{"compound": "β-trisilicon tetranitride", "space_group": "P6_3/m", "system": "Ge_Si-Ge_Si complex, charge -1, spin 1/2, about C1 symmetry, nucleus: Si with 4 N at 1.73 to 1.74 Å, 4.51 Å from the atom with the most spin", "method": "DD-PBE0 on HSE06 geometries", "remark": "this charge is never the stable one; the isotropic part lacks core polarization", "isotropic ²⁹Si hyperfine coupling a [MHz]": -20.5, "axial ²⁹Si hyperfine coupling b (A∥ = a + 2b) [MHz]": -1.03}